When a (11-20) slab of C3 N1 Nb2 Ti2 (R-3m, No. 166) (slab thickness = 6.2 Å) is calculated with r2SCAN+SOC (remark: doubtful: it includes the strain energy of another functional's geometry), the surface energy is 3.3 J/m2.
We ran r2SCAN on the (10-10) surface of ZrTiN2 (P-3m1) (6.3 Å film) and found that its surface energy is 2.7 J/m2.
When a (1 0 0) slab of Mo1 Nb1 W4 (Cmm2, No. 35) (slab thickness = 9.5 Å) is calculated with r2SCAN, the surface energy is 3.9 J/m2.
When a (1 0 0) slab of C4 Ta2 Ti1 W1 (I-4m2, No. 119) (slab thickness = 4.4 Å) is calculated with r2SCAN, the surface energy is 1.7 J/m2.
We ran r2SCAN on a (1 0 0) slab of Co2 Si2 Y1 (I4/mmm, No. 139) (slab thickness = 11.5 Å) and found that its surface energy is 2.3 J/m2.
We ran HSE06 on a (0 0 1) slab of Cl4 K1 Tl1 (I41/a, No. 88) (slab thickness = 15.1 Å) and found that its surface energy is 0.1 J/m2.
When a (1 0 0) slab of Ag4 Cu1 (P4/nmm, No. 129) (slab thickness = 7.1 Å) is calculated with HSE12 (remark: doubtful: it includes the strain energy of another functional's geometry), the surface energy is 1.0 J/m2.
When a (11-20) slab of Cd5 S2 Se3 (R3m, No. 160) (slab thickness = 8.5 Å) is calculated with Stillinger-Weber (force field), the surface energy is 0.8 J/m2.